DFT results

When the gas-phase ion-pair formation e⁻ + SnCl(OEt) → SnCl⁻ + OEt⁺ (rearranged) + e⁻ is calculated with PBE0-D3(BJ)//ωB97X-D3(BJ) (remark: not checked against measurements), the thermodynamic threshold (T = 0 K) is 8.29 eV. We ran B2GP-PLYP-D3(BJ)//ωB97X-D3(BJ) on the gas-phase dissociative ionization e⁻ + HfCp(NH2)3 → Hf(NH2)3⁺ + Cp + 2 e⁻ (remark: not checked against measurements) and found that its thermodynamic threshold (T = 0 K) is 10.28 eV.